PBEsol predicts that Pd6YSi (P4/mmm) has a minimum optical phonon frequency ω_min at the Γ point (imaginary modes negative) of 46.44 cm-1.